DFT results

Formula; Space group; Case; Theory; Remark; Reduction of the lattice thermal conductivity at 300 K [%]; Added thermal resistivity at 300 K [m K/kW]
3C-SiC; F-43m; Re on C's site, charge +1, 2 unpaired electrons, Re relaxed off the site, no free-carrier scattering, 1e20 defects/cm³; r²SCAN + T-matrix and Boltzmann transport; "this method missed its lab check on dopants that give free carriers; the defect's scattering is probably a little low; leaves out scattering by the defect's spin or reorientation"; 73; 5.4